Computed values

Formula	Space group	Case	Theory	Remark	Result
PuSbTe	No. 129	-	DFT-PBEsol	-	electronic density of states near the Fermi level (within about 0.2 eV) 2.258 states/eV per atom; spin polarization near the Fermi level 89.15 %; largest atomic spin magnetic moment 4.873 μB
Cd₅ZnSe₃Te₃	No. 156	Te-site P (site 2 of 3), 1 of 9 replaced	DFT (LDA)	doubtful: it includes the strain energy of another functional's geometry	energy of substitution 1.19 eV
Y₃Fe₂B₂N₃	No. 139	-	DFT-r2SCAN	-	magnetic moment 0.26 μB/atom
ordered Ta₀.₆Nb₀.₄N	No. 187	neutral N interstitial, 40-atom supercell, elemental reference states	r2SCAN+SOC	-	defect formation enthalpy ΔHf 4.54 eV
Ag₂Al₂SSe₃	No. 5	-	mBJ	-	CBM effective mass 0.24 mₑ
PtCu	No. 141	(001) surface plane, slab thickness = 9.5 Å	DFT-PBEsol	-	surface formation energy 2.14 J/m^2
VRu3	Pm-3m	(111) surface, 6.5 Å film	DFT-HSE06	-	calculated Eg 0.00 eV
ScZrRuIr	F-43m	Hf substituting for Sc, 1 in 8	DFT-r2SCAN	-	energy of substitution 0.23 eV
TaPd₃	No. 59	(001) surface plane, slab thickness = 14.5 Å	optB88-vdW	doubtful: it includes the strain energy of another functional's geometry	surface formation energy 1.89 J/m^2
Ba₂SrAu	No. 123	neutral vacant Au site, 32-atom simulation cell	HSE12	-	electronic density of states near the Fermi level (within about 0.4 eV) 0.860 states/eV per atom
SrSnO3	Imma	Re substituting for Sr, 1 in 8	DFT-PBEsol	-	energy of substitution 9.18 eV
SrCaCr2O8	I-4m2	neutral F interstitial, 36-atom cell	DFT-HSE06	-	calculated largest spacing between adjacent energy levels near the Fermi level 2.677 eV; calculated gap between the highest occupied and lowest unoccupied levels 2.677 eV; net magnetic moment of the simulation cell (spin only) 1 μB; largest atomic spin magnetic moment 0.576 μB
InAl₃Ga₂PAs₅	No. 8	-	DFT-r2SCAN	-	average volume per atom 23.3 Å³ per atom
LiMgInO₃	No. 44	(010) surface plane, slab thickness = 4.3 Å	DFT-HSE06	-	surface formation energy 0.91 J/m^2
face-centered cubic Au	-	Hf on a lattice site, 1 of 27 replaced	MACE-MPA-0 (machine-learned potential)	-	energy of substitution -1.79 eV
B2 NiMn	-	Ni-site Bi, Bi doping level: 12.5%	DFT-PBEsol	doubtful	⟨dNN⟩ (dopant site, 8-fold coordination) 2.684 Å; per-atom volume change ΔV/V0 4.608 %